[PET-OMat-S (machine-learned potential)] In2Ga5P5As2 (space group R3m): shear modulus (Hill average) = 37.65 GPa, Young's modulus (Hill average) = 94.50 GPa, elastic constant C11 = 119.8 GPa, elastic constant C12 = 37.79 GPa, elastic constant C13 = 32.40 GPa, elastic constant C33 = 133.8 GPa
[GGA-PBEsol] CsRbZrF6 (space group P3m1): shear modulus (Hill average) = 11.08 GPa, Young's modulus (Hill average) = 28.71 GPa, highest zone-centre vibration of the computed cell = 563.8 cm⁻¹, energy of mixing from Cs2ZrF6 and Rb2ZrF6 in the P-3m1 structure = 4.471 meV/atom, Poisson's ratio (Hill average) = 0.296, longitudinal speed of sound in a polycrystal = 2.991 km/s
[PET-OMAD-S (machine-learned potential)] Ga3Al2As3P2 (space group Cm): shear modulus (Hill average) = 39.02 GPa, Young's modulus (Hill average) = 99.02 GPa, highest zone-centre vibration of the computed cell = 414.9 cm⁻¹, energy of mixing from Ga3Al2P5 and Ga3Al2As5 in the Cm structure = 6.475 meV/atom
[PET-OMat-S (machine-learned potential)] Fe2Co3Ni3 (space group P-4m2): shear modulus (Hill average) = 87.08 GPa, Young's modulus (Hill average) = 224.1 GPa, elastic constant C11 = 235.8 GPa, elastic constant C12 = 135.7 GPa, elastic constant C13 = 149.4 GPa, elastic constant C33 = 237.7 GPa
[PET-OMat-S (machine-learned potential)] PtNiGeSi (space group P21/m): shear modulus (Hill average) = 57.03 GPa, Young's modulus (Hill average) = 150.9 GPa
[SevenNet-l3i5+D3(BJ) (machine-learned potential)] ScInAl2O6 (space group R3): shear modulus (Hill average) = 95.84 GPa, Young's modulus (Hill average) = 244.2 GPa, highest zone-centre vibration of the computed cell = 692.1 cm⁻¹, energy of mixing from InAlO3 and ScAlO3 in the R3c structure = 4.401 meV/atom, Poisson's ratio (Hill average) = 0.274, longitudinal speed of sound in a polycrystal = 7.765 km/s
[AM05] zinc-blende silver monobromide: shear modulus (Hill average) = 4.14 GPa, Young's modulus (Hill average) = 11.91 GPa, elastic constant C11 = 34.70 GPa, elastic constant C12 = 31.05 GPa, elastic constant C44 = 7.09 GPa, Poisson's ratio (Hill average) = 0.439; vs experiment: AgBr (Fm-3m): shear modulus = 8.8 GPa, Young's modulus = 24.7 GPa, Poisson's ratio = 0.399
[MACE-MPA-0+D3(BJ) (machine-learned potential)] Al5InGa2Te3Se5 (space group Pm): shear modulus (Hill average) = 16.27 GPa, Young's modulus (Hill average) = 40.98 GPa, highest zone-centre vibration of the computed cell = 397.4 cm⁻¹, energy of mixing from In6Ga2Te3Se5 and Al6Ga2Te3Se5 in the Pm structure = 0.490 meV/atom, Poisson's ratio (Hill average) = 0.259
[PET-MAD-S 1.6 (machine-learned potential)] WGeSi (space group Cmcm): shear modulus (Hill average) = 152.9 GPa, Young's modulus (Hill average) = 361.6 GPa, Poisson's ratio (Hill average) = 0.183, longitudinal speed of sound in a polycrystal = 5.959 km/s, transverse speed of sound in a polycrystal = 3.712 km/s, elastic Debye temperature = 503.0 K
[PET-MAD-S 1.6 (machine-learned potential)] Ti2HfCN2 (space group Imm2): shear modulus (Hill average) = 160.3 GPa, Young's modulus (Hill average) = 394.4 GPa, Poisson's ratio (Hill average) = 0.230, longitudinal speed of sound in a polycrystal = 7.451 km/s, transverse speed of sound in a polycrystal = 4.410 km/s, elastic Debye temperature = 663.1 K
[GGA-PBE] CdHgSe2 (space group P-4m2): shear modulus (Hill average) = 13.95 GPa, Young's modulus (Hill average) = 37.81 GPa, energy of mixing from HgSe and CdSe in the F-43m structure = 4.461 meV/atom, Poisson's ratio (Hill average) = 0.355, longitudinal speed of sound in a polycrystal = 3.106 km/s, transverse speed of sound in a polycrystal = 1.471 km/s
[PET-MAD-S 1.6 (machine-learned potential)] Mg3ZnSe4 (space group R-3m): shear modulus (Hill average) = 36.98 GPa, Young's modulus (Hill average) = 94.04 GPa, elastic constant C11 = 122.3 GPa, elastic constant C12 = 45.71 GPa, elastic constant C13 = 37.77 GPa, elastic constant C33 = 130.3 GPa
[PET-OMat-S (machine-learned potential)] CaAg3 (space group Pm-3m): shear modulus (Hill average) = 8.50 GPa, Young's modulus (Hill average) = 24.21 GPa, highest zone-centre vibration of the computed cell = 183.5 cm⁻¹, energy of mixing from Ca and Ag in the Fm-3m structure = -142.6 meV/atom, Poisson's ratio (Hill average) = 0.425, longitudinal speed of sound in a polycrystal = 3.039 km/s
[PET-MAD-S 1.6+D3(BJ) (machine-learned potential)] CsNaF2 (space group R-3m): shear modulus (Hill average) = 14.17 GPa, Young's modulus (Hill average) = 37.53 GPa, elastic constant C11 = 49.49 GPa, elastic constant C12 = 29.79 GPa, elastic constant C13 = 24.99 GPa, elastic constant C33 = 61.40 GPa
[GGA-PBEsol] BPS3O (space group P1): shear modulus (Hill average) = 35.52 GPa, Young's modulus (Hill average) = 83.84 GPa, highest zone-centre vibration of the computed cell = 908.9 cm⁻¹, energy of mixing from BPO4 and BPS4 in the I-4 structure = 100.3 meV/atom, Poisson's ratio (Hill average) = 0.180, longitudinal speed of sound in a polycrystal = 5.985 km/s
[GGA-PBEsol] Mg2SeS (space group Cm): shear modulus (Hill average) = 16.07 GPa, Young's modulus (Hill average) = 43.79 GPa, energy of mixing from MgSe and MgS in the P63mc structure = 3.128 meV/atom, Poisson's ratio (Hill average) = 0.362, longitudinal speed of sound in a polycrystal = 5.215 km/s, transverse speed of sound in a polycrystal = 2.425 km/s
[r²SCAN] ScInN2 (space group P4/mmm): shear modulus (Hill average) = 126.5 GPa, Young's modulus (Hill average) = 313.1 GPa, energy of mixing from InN and ScN in the Fm-3m structure = 60.60 meV/atom, Poisson's ratio (Hill average) = 0.237, longitudinal speed of sound in a polycrystal = 7.556 km/s, transverse speed of sound in a polycrystal = 4.435 km/s
[PET-OMat-S (machine-learned potential)] Ni2PAsS2 (space group P21): shear modulus (Hill average) = 60.21 GPa, Young's modulus (Hill average) = 151.8 GPa
[GFN1-xTB (tight binding)] InGaAl8P10 (space group Pm): shear modulus (Hill average) = 31.77 GPa, Young's modulus (Hill average) = 82.71 GPa, highest zone-centre vibration of the computed cell = 403.1 cm⁻¹, energy of mixing from GaAl4P5 and InAl4P5 in the R3m structure = -7.502 meV/atom, Poisson's ratio (Hill average) = 0.302, Vickers hardness (empirical estimate) = 4.797 GPa
[PET-MAD-S 1.6 (machine-learned potential)] ZrTa4C5 (space group C2/m): shear modulus (Hill average) = 148.4 GPa, Young's modulus (Hill average) = 371.4 GPa, Poisson's ratio (Hill average) = 0.251, longitudinal speed of sound in a polycrystal = 5.936 km/s, transverse speed of sound in a polycrystal = 3.422 km/s, elastic Debye temperature = 501.7 K; vs experiment: ZrTa4C5 (Fm-3m): shear modulus = 178 GPa (298 K, about 91% dense), Young's modulus = 406.4 GPa (298 K, about 91% dense), Poisson's ratio = 0.212 (298 K, about 89% dense)
[r2SCAN+D3(BJ)-ATM] wurtzite aluminum monophosphide (space group P63mc): shear modulus (Hill average) = 50.05 GPa, Young's modulus (Hill average) = 127.2 GPa, elastic constant C11 = 166.5 GPa, elastic constant C12 = 63.76 GPa, elastic constant C13 = 45.82 GPa, elastic constant C33 = 189.2 GPa
[SevenNet-l3i5 (machine-learned potential)] Y4Hf3ZrO14 (space group R-3m): shear modulus (Hill average) = 90.33 GPa, Young's modulus (Hill average) = 230.0 GPa, highest zone-centre vibration of the computed cell = 768.8 cm⁻¹, energy of mixing from Y2Hf2O7 and Y2Zr2O7 in the Fd-3m structure = -0.110 meV/atom, Poisson's ratio (Hill average) = 0.273, longitudinal speed of sound in a polycrystal = 6.509 km/s
[PET-MAD-S 1.6 (machine-learned potential)] PdPt3Ge2Si2 (space group Pm): shear modulus (Hill average) = 57.83 GPa, Young's modulus (Hill average) = 154.0 GPa, highest zone-centre vibration of the computed cell = 360.2 cm⁻¹, energy of mixing from Pt2GeSi and Pd2GeSi in the Pmc21 structure = -5.489 meV/atom
[PET-OMat-S (machine-learned potential)] AlGaS3 (space group R3c): shear modulus (Hill average) = 37.68 GPa, Young's modulus (Hill average) = 99.10 GPa, elastic constant C11 = 153.7 GPa, elastic constant C12 = 69.43 GPa, elastic constant C13 = 51.06 GPa, elastic constant C33 = 154.2 GPa
[SevenNet-l3i5 (machine-learned potential)] WMoRu6 (space group P-6m2): shear modulus (Hill average) = 76.43 GPa, Young's modulus (Hill average) = 211.7 GPa, elastic constant C11 = 402.7 GPa, elastic constant C12 = 266.7 GPa, elastic constant C13 = 229.4 GPa, elastic constant C33 = 500.0 GPa
[MEAM (force field)] CoAl7 (space group P2/m): shear modulus (Hill average) = 38.37 GPa, Young's modulus (Hill average) = 101.5 GPa, Poisson's ratio (Hill average) = 0.322, longitudinal speed of sound in a polycrystal = 6.599 km/s, transverse speed of sound in a polycrystal = 3.379 km/s, elastic Debye temperature = 453.9 K
[SevenNet-0 (machine-learned potential)] YScP2O8 (space group I-4m2): shear modulus (Hill average) = 60.49 GPa, Young's modulus (Hill average) = 158.4 GPa, highest zone-centre vibration of the computed cell = 1054 cm⁻¹, Poisson's ratio (Hill average) = 0.309, longitudinal speed of sound in a polycrystal = 7.525 km/s, transverse speed of sound in a polycrystal = 3.957 km/s
[rigid-ion Morse (force field)] GeSnO4 (space group Pmmm): shear modulus (Hill average) = 130.1 GPa, Young's modulus (Hill average) = 331.4 GPa
[GGA-PBEsol] SnSiO4 (space group Cmmm): shear modulus (Hill average) = 128.1 GPa, Young's modulus (Hill average) = 326.4 GPa, Poisson's ratio (Hill average) = 0.275, longitudinal speed of sound in a polycrystal = 8.384 km/s, transverse speed of sound in a polycrystal = 4.674 km/s, elastic Debye temperature = 720.4 K
[PET-OMat-S (machine-learned potential)] NbMnB2 (space group Amm2): shear modulus (Hill average) = 165.2 GPa, Young's modulus (Hill average) = 401.9 GPa, Poisson's ratio (Hill average) = 0.217, longitudinal speed of sound in a polycrystal = 8.110 km/s, transverse speed of sound in a polycrystal = 4.877 km/s, elastic Debye temperature = 742.2 K
[MACE-MPA-0 (machine-learned potential)] Ca2MgNi3H9 (space group P-3m1): shear modulus (Hill average) = 50.93 GPa, Young's modulus (Hill average) = 129.5 GPa, highest zone-centre vibration of the computed cell = 1355 cm⁻¹, energy of mixing from CaNiH3 and MgNiH3 in the R-3m structure = 3.552 meV/atom, Poisson's ratio (Hill average) = 0.271, longitudinal speed of sound in a polycrystal = 6.525 km/s
[GGA-PBE] ringwoodite (dimagnesium silicate): shear modulus (Hill average) = 113.0 GPa, Young's modulus (Hill average) = 276.2 GPa, elastic constant C11 = 301.5 GPa, elastic constant C12 = 97.96 GPa, elastic constant C44 = 121.1 GPa; vs experiment: shear modulus = 119 GPa (γ, ringwoodite, spinel, single crystal, 298 K), C11 = 327 GPa (ringwoodite, single crystal, 298 K, adiabatic), C12 = 114 GPa (ringwoodite (γ), single crystal, Brillouin scattering), C44 = 126 GPa (γ, spinel type (ringwoodite)); Mg2SiO4 (orthorhombic, Pnma): Young's modulus = 201 GPa (293 K, polycrystal average from single-crystal data)